LaScP₂ [R3̄m], lattice parameters set to LaYP₂ values by PBEsol → DOS within ~0.2 eV of EF 0.132 states/eV per atom